Simulation summary

According to DFT-PBEsol, Y2GaAl (space group P4/mmm, No. 123) has an elastic stiffness coefficient c13 of 61.01 GPa, an elastic stiffness coefficient c33 of 88.57 GPa, an elastic stiffness coefficient c44 of 62.86 GPa, a ν_VRH of 0.285, a polycrystalline P-wave velocity of 4.795 km/s and a polycrystalline transverse sound velocity of 2.630 km/s.

At the DFT-PBEsol level, CaCu2Al (space group R-3m) (on the lattice of BaCu2Al) shows an elastic stiffness coefficient c13 of -5.68 GPa, an elastic stiffness coefficient c33 of 42.39 GPa, an elastic stiffness coefficient c44 of 4.41 GPa and a ν_VRH of 0.246.

According to DFT (r2SCAN), ScInS2 (space group R-3m, No. 166) has an elastic stiffness coefficient c13 of 28.98 GPa, an elastic stiffness coefficient c33 of 104.7 GPa, an elastic stiffness coefficient c44 of 23.36 GPa, a ν_VRH of 0.264, a polycrystalline P-wave velocity of 4.742 km/s and a polycrystalline transverse sound velocity of 2.684 km/s.

At the DFT-PBEsol level, ZnTiGa2 (space group P4/mmm, No. 123) shows an elastic stiffness coefficient c13 of 67.86 GPa, an elastic stiffness coefficient c33 of 223.9 GPa, an elastic stiffness coefficient c44 of 71.29 GPa, a ν_VRH of 0.237, a polycrystalline P-wave velocity of 5.506 km/s and a polycrystalline transverse sound velocity of 3.234 km/s.

According to DFT-PBEsol, Rb2CaF2I2 (space group I4/mmm, No. 139) has an elastic stiffness coefficient c13 of 5.88 GPa, an elastic stiffness coefficient c33 of 26.82 GPa, an elastic stiffness coefficient c44 of 8.09 GPa, a ν_VRH of 0.237, a polycrystalline P-wave velocity of 3.006 km/s and a polycrystalline transverse sound velocity of 1.764 km/s.

According to DFT-PBEsol, PuFe3B2 (space group P6/mmm, No. 191) (remark: doubtful) has an elastic stiffness coefficient c13 of 162.9 GPa, an elastic stiffness coefficient c33 of 368.1 GPa, an elastic stiffness coefficient c44 of 147.0 GPa, a largest atomic spin magnetic moment of 4.132 μ_B, a ν_VRH of 0.267 and a polycrystalline P-wave velocity of 5.874 km/s.

At the DFT (r2SCAN) level, CrRu2Ni9 (space group P4/mmm, No. 123) shows an elastic stiffness coefficient c13 of 164.5 GPa, an elastic stiffness coefficient c33 of 286.7 GPa, an elastic stiffness coefficient c44 of 136.3 GPa, a largest atomic spin magnetic moment of 2.924 μ_B, a ν_VRH of 0.292 and a polycrystalline P-wave velocity of 5.961 km/s.

At the DFT (r2SCAN) level, strontium digallide (SrGa2) (space group P6/mmm, No. 191) shows an elastic stiffness coefficient c13 of 19.04 GPa, an elastic stiffness coefficient c33 of 78.32 GPa, an elastic stiffness coefficient c44 of 30.78 GPa, a ν_VRH of 0.193, a polycrystalline P-wave velocity of 4.490 km/s and a polycrystalline transverse sound velocity of 2.769 km/s.